Computed values

* ScZnIn2 [P4/mmm]: r2SCAN+rVV10 net moment 0.00 μB/atom
* Fe4Ir3 [C2/m]: DFT (r2SCAN) net moment 2.05 μB/atom
* ScTi2Rh2 [I4/mmm]: DFT (r2SCAN) net moment 0.00 μB/atom
* Ba4MgSi2N6 [Fddd]: r2SCAN+rVV10 net moment 0.00 μB/atom
* Mg4TiN4 [P-1]: r2SCANh net moment 0.00 μB/atom
* MgAl10O16 [R3m]: hybrid DFT (HSE06) net moment 0.00 μB/atom
* ZrTi7V16O32 [I-42m]: r2SCAN+U net moment 0.00 μB/atom
* ZrGa [Cmcm]: DFT (r2SCAN) net moment 0.00 μB/atom